Calculated properties

* CoZrAs (No. 216): LDA bulk modulus 179 GPa
* Y5Si3Ge (No. 193): PBE bulk modulus 72 GPa